First-principles data

[PBEsol ΔSCF on HSE06 geometries] HfO2/SiO2 on Si0.75Ge0.25(001) strained to Si, Si atom (bonded to 3 Si at 2.35 to 2.41 Å; 2.2 Å from the defect's centre; 7.3 Å into the Si0.75Ge0.25 from the Si0.75Ge0.25/SiO2 interface at the channel's lower face) at a Si vacancy (charge -1; spin moment 1 μB; 7.3 Å into the Si0.75Ge0.25 from the Si0.75Ge0.25/SiO2 interface at the channel's upper face) in a stack (remark: atoms' shifts narrowly missed their lab check; one small model of the interface; the alloy is an ordered stand-in; the frozen core made Si's shifts 12% too large in test molecules): initial-state part of the Si 2p shift (relative to the mean line inside the Si0.75Ge0.25 without the defect) = -0.24 eV
[PBEsol ΔSCF on HSE06 geometries] SiO2 on Si(110), Si atom (bonded to 3 Si at 2.35 to 2.41 Å; 2.1 Å from the defect's centre; 8.7 Å into the Si from the interface) at a Si vacancy (charge -1; spin moment 1 μB; 8.6 Å into the Si from the interface) in a stack (remark: atoms' shifts narrowly missed their lab check; one small model of the interface; the frozen core made Si's shifts 12% too large in test molecules): initial-state part of the Si 2p shift (relative to the same atom without the defect) = -0.42 eV, final-state (screening) part of the Si 2p shift (relative to the same atom without the defect) = -0.41 eV